Formula, Method, Net magnetic moment [μB/atom]
cristobalite-type BPO4, r2SCAN+rVV10, 0.00